First-principles data

The initial uptake of tricarbonyl(trimethylenemethane)ruthenium after the inhibitor pyridine (100 Pa; a full layer wherever it stays) on bare TiN(100) compared with a-Si3N4 terminated by 4.3 NH2 and 4.3 NH groups per nm² (precursor pressure of 10 Pa) was studied in transition-state theory on r2SCAN+rVV10 (no better than guessing on published processes) (remark: this method missed its lab check on sticking probabilities; first steps on ideal surfaces, not a film's selectivity; one patch of a glass that a learned potential made; the limits are for a further step that takes 1 s or no time; the slab has a lower form; this approach missed its lab check on selectivity; uptake on TiN(100) is rough), where its lower limit of log10 of the uptake rate on TiN(100) over that on Si3N4 (150 °C) equals -20.4, its lower limit of log10 of the uptake rate on TiN(100) over that on Si3N4 (250 °C) equals -19.0, its lower limit of log10 of the uptake rate on TiN(100) over that on Si3N4 (350 °C) equals -18.0, its upper limit of log10 of the uptake rate on TiN(100) over that on Si3N4 (150 °C) equals -9.7, its upper limit of log10 of the uptake rate on TiN(100) over that on Si3N4 (250 °C) equals -6.4 and its upper limit of log10 of the uptake rate on TiN(100) over that on Si3N4 (350 °C) equals -5.7.